Computed values

With r2SCAN+D3(BJ), we obtain for Na_Sb (3-fold site) in stibnite diantimony trisulfide (1 of 16 replaced) an energy of substitution of -0.05 eV.
Calculations on Ti substituting for Mn (6-fold site) in Mn5NiS8 [I-4m2] (1 in 10) with PBEsol+DMFT yield a maximum dynamically screened moment of a d shell in the paramagnetic state of 3.920 μ_B and a maximum instantaneous local moment of a d shell of 4.040 μ_B.